First-principles data

Formula	Space group	Case	Method	Remark	Result	experimental value
hexagonal Al$_3$Hf$_2$MnTi	P6mm	-1% axial strain in the [11$\bar{2}$0] direction	MACE-MPA-0 (machine-learned potential)	without LO-TO splitting	highest Γ-point phonon frequency 396 cm⁻¹	-
beta-Mg$_2$O$_7$P$_2$	C2/m	-	r²SCAN	without LO-TO splitting	highest Γ-point phonon frequency 1142 cm⁻¹	-
tetragonal Al$_2$N$_3$Sc	I$\bar{4}$m2	-0.75% axial strain in the [100] direction	GGA-PBEsol	-	computed bandgap energy 2.33 eV	-
rhombohedral Al$_4$AsGaSb$_4$	R3m	-	PET-MAD-S 1.6 (machine-learned potential)	-	C$_{44}$ 26.21 GPa; isotropic Poisson ratio (VRH) 0.266; calculated Vickers hardness (empirical relation) 4.364 GPa; longitudinal wave speed c$_L$ in a polycrystal 4.566 km s⁻¹; polycrystalline shear wave velocity 2.577 km s⁻¹; θ$_D$^el 280.3 K	-
L-FMg$_2$N	-	P = 5 GPa	r²SCAN	-	lowest ω$_{opt}$(Γ) (< 0 if imaginary) 119.5 cm⁻¹; directionally averaged lattice thermal conductivity κ$_L$ at 300 K 19.39 W/(m K); κ$_L$ perpendicular to c at 300 K 22.16 W/(m K); κ$_L$ along the c axis at 300 K 13.86 W/(m K); isotropic average of the lattice thermal conductivity tensor at 300 K in the absence of isotopic disorder 19.88 W/(m K)	-
cubic AlGeNi	F$\bar{4}$3m	P = 4 GPa	LDA	-	computed bandgap energy 0.00 eV	-
rock-salt CsI	-	-	PET-OMAD-S (machine-learned potential)	-	K$_0$ 9 GPa	CsI (CsCl type, Pm-3m): bulk modulus = 12.6 GPa (286 K, adiabatic, from single-crystal constants, ultrasonic pulse)
PbHg2ZnTe4	P-4m2	-	PET-OMat-S (machine-learned potential)	-	lowest ω$_{opt}$(Γ) (< 0 if imaginary) 10.35 cm⁻¹	-